| Compound | Functional | Remark | Gibbs adsorption energy within the harmonic approximation at 200 °C and 10 Pa [eV] | Gibbs adsorption energy within the harmonic approximation at 300 °C and 10 Pa [eV] | Gibbs adsorption energy within the harmonic approximation at 400 °C and 10 Pa [eV] |
|---|---|---|---|---|---|
| HCl adsorbed on the Ru(0001) surface | r2SCAN+rVV10//rev-vdW-DF2 | the same calculation in rev-vdW-DF2 missed its lab check on binding energies; some starts fell apart, so it may be short-lived | 0.49 | 0.69 | 0.88 |